{"compound": "La4Ti2Zn2BiAs3O4", "space_group": "Fmm2", "method": "r2SCAN meta-GGA", "density of states within about 0.4 eV of the Fermi level [states/eV per atom]": 0.494, "energy of mixing from La2TiZnAs2O2 and La2TiZnBi2O2 in the P-4m2 structure [meV/atom]": 7.964}